Formula, Symmetry, Case, Functional, Formation energy [eV/atom]
ZnBeS2 (zinc beryllium sulfide), Pna21, -, PBE, -0.9
TlVI3, P63/mmc, -, r2SCAN+rVV10, -0.7
SrCuOCl2, C2/c, -, r2SCAN, -1.8
TlLaTe2, R-3m, -, r2SCAN, -1.4
Hf2SbS5Br, P21/m, -, PBE, -1.2
Ba7O2(O2)5, I4mm, -, r2SCAN, -2.2
CaFe2F6 (calcium iron fluoride), Fddd, -, r2SCAN+U, -3.0
Cr6ZnSi, Pm-3, -, r2SCAN, 0.0
full-Heusler Ru2CrGe, -, -, r2SCAN, -0.3
Mn2SnOF4, Imm2, -, r2SCAN, -2.4
BaB2O4, C2/c, -, r2SCAN+rVV10, -2.9
La4Y2OsCd2, Immm, -, r2SCAN, -0.2
RbNi2P2 (rubidium nickel phosphide), C2/m, -, r2SCAN+rVV10, -0.6
CuBS2, Pmc21, -, r2SCANh, -0.4
Lu2SbO3Br3, C2/m, -, r2SCAN+D4, -2.5
P4O2S6, C2/c, -, r2SCAN+D4, -0.6
ThCoGe, P4/nmm, -, r2SCAN, -0.6
Dy3Si2O6Cl5, C2/m, -, r2SCAN+rVV10, -3.1
Ba2ZrSnO6, Fm-3m, no spin, r2SCAN, -3.1
Na2Mn3I8, R-3m, -, r2SCAN+U, -1.0
AsCl5, P1, -, r2SCAN+D3, -0.6
ZnBe4O5, I-4, -, r2SCANh, -2.7
intermetallic NaCaBi, Pnma, -, r2SCAN+rVV10, -0.8
KCoO2 (potassium cobalt oxide), I-42d, -, r2SCAN, -1.5
Mn3GaAs (manganese gallium arsenide), P4/nmm, -, r2SCAN, -0.3
Li2TlMgBr6 (lithium thallium magnesium bromide), P-1, -, r2SCAN+rVV10, -1.4
C3Sb, P-3m1, -, r2SCAN+rVV10, 0.0
ordered Hg0.75Cd0.25, Fm-3m, -, r2SCAN, 0.0
CsYMgF6, F-43m, -, HSE06, -3.7
Li5Mn3O8 (lithium manganese oxide), C2/m, -, r2SCAN+U+rVV10, -2.2
CuFeSe2 (copper iron selenide), P-42m, -, r2SCAN+rVV10, -0.4
intermetallic ThPd, Pnma, -, r2SCAN, -0.8